{"formula": "AgInSe2", "sg": "R-3m", "case": "geometry optimized at the r²SCAN level", "xc": "PBEsol", "remark": "it has a gap, or nearly one, in some functional, so may be no metal; the lattice has imaginary phonons at 295 K in one or more functionals", "G/A (ballistic) across (0001) [×10¹⁵ S/m²]": 0.248, "G/A (ballistic) across (10-10) [×10¹⁵ S/m²]": 0.204, "G/A (ballistic) across (11-20) [×10¹⁵ S/m²]": 0.205, "G/A (ballistic) across (10-11) [×10¹⁵ S/m²]": 0.202}
{"formula": "SiOₓ glass (x = 1.5, simulated as Si44O66)", "case": "reaction Si-O + H2O → Si-OH + H-O of one molecule with one Si-O bond, one Si–O–Si linkage of 141° picked for low TS energy, reacting bond 1.64 Å, with 3 O and 1 Si on the attacked Si and 2 Si on the leaving O", "xc": "r2SCAN on r2SCAN+rVV10 geometries", "remark": "not checked against measurements; the glass is a bond-switching model", "reactant complex energy with respect to the isolated molecule and the empty glass [eV]": -0.26}
{"formula": "In adatom on free-standing 1L 1H-TaS2 with one top-face S atom exchanged for O", "case": "at the site where it settles coming from above", "xc": "rev-vdW-DF2", "remark": "the same calculation in r2SCAN+rVV10 missed its lab check", "out-of-plane position relative to the sheet centre plane [angstrom]": 3.35}
{"formula": "interstitial oxygen in amorphous indium gallium zinc oxide (In:Ga:Zn = 2:1:3)", "case": "at a site where it rests at charge 0 as a peroxide ion, with O bonded to Zn at 1.90 Å, Zn at 2.05 Å, and O bonded to Zn at 2.08 Å, Zn at 2.12 Å, In at 2.14 Å, Fermi level at the conduction band minimum, against ½O2", "xc": "HISS", "remark": "a learned potential made the glass; not checked against measurements, and a related check on crystals missed; a single hole may be bound too weakly; one site in one model", "formation energy of the defect in the -1 charge state [eV]": -0.68}